- LaRuCoB2 in I-4m2: r²SCAN+rVV10 V/N 14.5 A^3/atom